Q: What does MACE-MPA-0 (machine-learned potential) give for CuAlSc2 (#123)?
A: The energy relative to the composition-weighted average of ScCu and ScAl in their Pm-3m forms is 12.62 meV per atom.